First-principles data

[r²SCAN] La5RuSn3 (P63/mcm): formation energy from the elements = -0.72 eV atom⁻¹
[r²SCAN] orthorhombic AlCu2SrSi (Imm2): principal EFG component Vzz at the Sr site = 3.12 ×10²¹ V/m², EFG asymmetry parameter η at the Sr site = 0.73, magnitude of the Sr quadrupole coupling constant = 23.0 MHz, highest NQR transition frequency for Sr = 3.66 MHz, principal EFG component Vzz at the Al site = -1.09 ×10²¹ V/m², EFG asymmetry parameter η at the Al site = 0.41
[r2SCAN+rVV10] orthorhombic Ag2IF (Cmce): Ag 4d electron count per atom (filled states) = 9.9, centre of gravity of the occupied Ag 4d states with respect to the top of the valence band = -2.77 eV, I 5p electron count per atom (filled states) = 5.3, centre of gravity of the occupied I 5p states with respect to the top of the valence band = -2.70 eV, F 2p electron count per atom (filled states) = 5.7, centre of gravity of the occupied F 2p states with respect to the top of the valence band = -3.78 eV
[r²SCAN] orthorhombic FeCrZr (Amm2): bulk modulus B = 103 GPa
[r²SCAN] hexagonal Sc4C2BiS (P-6m2): real part of the relative permittivity at 633 nm = 7.6, optical dielectric constant (imaginary part, 633 nm) = 12
[r2SCAN+U+rVV10] CaPbVCl6 (P-31c): mean atomic volume = 26.6 Å³/atom
[r2SCAN+rVV10] rhombohedral NpLa3K4Te8 (R-3m): K 3p electron count per atom (filled states) = 6.0, centre of gravity of the occupied K 3p states with respect to the top of the valence band = -13.98 eV, La 5d electron count per atom (filled states) = 1.8, La 4f electron count per atom (filled states) = 0.2, centre of gravity of the occupied La 4f states with respect to the top of the valence band = -1.32 eV, Np 6d electron count per atom (filled states) = 1.9
[r²SCAN] rhombohedral Sn2Li5 (R-3m): reflectivity (450 nm) = 42 %, reflectivity (550 nm) = 38 %, reflectivity (633 nm) = 33 %, reflectivity (650 nm) = 32 %